* alpha-Li7VN4, neutral vacancy on the vanadium sublattice, 48-atom cell: PBEsol average outward displacement of the defect's nearest neighbors 0.297 Å, max. displacement of host atoms 0.360 Å
* HfSnS2Te2 (space group P-3m1), neutral vacancy on the S sublattice, 24-atom cell: r²SCAN+D3(BJ) average outward displacement of the defect's nearest neighbors 0.048 Å, max. displacement of host atoms 0.606 Å
* Ag3Cu2Al (space group P3m1), neutral Al-on-Cu antisite (site 2 of 2), 24-atom cell: r²SCAN average outward displacement of the defect's nearest neighbors 0.014 Å, max. displacement of host atoms 0.050 Å
* ordered Ag7Sn0.5Ge0.5 (space group Amm2), neutral vacancy on the Ag sublattice (site 4 of 7), 32-atom cell: r²SCAN average outward displacement of the defect's nearest neighbors -0.028 Å, max. displacement of host atoms 0.054 Å
* Tl2SiSe3 (space group P-1), neutral Se-on-Tl antisite defect (8-fold site), 36-atom cell: r²SCAN average outward displacement of the defect's nearest neighbors 0.055 Å, max. displacement of host atoms 0.384 Å
* ordered In4.5Ga0.5Sn (space group P4/mmm), neutral Ga-on-In antisite defect (site 3 of 4), 24-atom cell: PBEsol average outward displacement of the defect's nearest neighbors -0.079 Å, max. displacement of host atoms 0.194 Å
* ZnO (space group R3m), neutral vacancy on the Zn sublattice (site 2 of 3), 24-atom cell: r²SCAN average outward displacement of the defect's nearest neighbors 0.157 Å, max. displacement of host atoms 0.179 Å
* Ga4NAs3 (space group Amm2), neutral vacancy on the As sublattice (site 2 of 2), 32-atom cell: r²SCAN average outward displacement of the defect's nearest neighbors -0.267 Å, max. displacement of host atoms 0.539 Å
* Mg3RhPt2In3 (space group P31m), neutral Mg-on-In antisite defect, 54-atom cell: PBEsol average outward displacement of the defect's nearest neighbors -0.008 Å, max. displacement of host atoms 0.088 Å
* WRuIr2O8 (space group Cmm2), neutral vacancy on the O sublattice (site 2 of 4), 24-atom cell: r²SCAN average outward displacement of the defect's nearest neighbors -0.144 Å, max. displacement of host atoms 0.226 Å
* CaNiCuSi2 (space group I-4m2), neutral vacancy on the Ni sublattice, 25-atom cell: r²SCAN average outward displacement of the defect's nearest neighbors 0.068 Å, max. displacement of host atoms 0.109 Å
* Ir2CoPt (space group R3m), neutral Co-on-Pt antisite defect, 36-atom cell: r²SCAN average outward displacement of the defect's nearest neighbors -0.045 Å, max. displacement of host atoms 0.080 Å
* Mg3Y (space group Pm-3m), neutral Y-on-Mg antisite defect, 32-atom cell: r²SCAN average outward displacement of the defect's nearest neighbors 0.047 Å, max. displacement of host atoms 0.072 Å
* Rh3In4 (space group R-3m), neutral vacancy on the Rh sublattice (14-fold site), 28-atom cell: r²SCAN average outward displacement of the defect's nearest neighbors -0.007 Å, max. displacement of host atoms 0.047 Å
* Nb2Mo3Si10 (space group Fmmm), neutral Si-on-Mo antisite defect (site 1 of 2), 45-atom cell: r²SCAN average outward displacement of the defect's nearest neighbors 0.073 Å, max. displacement of host atoms 0.247 Å
* Rb2OsF6 (space group Fm-3m), neutral vacancy on the Os sublattice, 36-atom cell: r²SCAN average outward displacement of the defect's nearest neighbors 0.430 Å, max. displacement of host atoms 0.508 Å